DFT results

Within r2SCAN, Pt2ScSi (#63) (setting with a shortest and b longest) is found to have an a-axis length of 3.703 Å, a b of 9.838 Å and a c-axis lattice parameter of 6.972 Å. Within PBEsol, the band of the Mo-O stretch of O bonded to Mo (one mode per cell) at the reacting site after the step MoO2Cl2 → MoO2Cl* + Cl* on p(2×2) asymmetric-dimer phase of bare Si(100) (in-plane cell area of 1.2 nm²) (remark: not checked against measurements; the product may have lower forms) is found to have an IIR per cell (E ⊥ surface) of 70 km/mol.